| Crystal | Functional | Remark | Bond dissociation energy at 0 K [eV] |
|---|---|---|---|
| reaction SFBr(g) → SF(g) + Br(g) | r²SCAN-D4//ωB97X-D3(BJ) | not checked against measurements | 2.39 |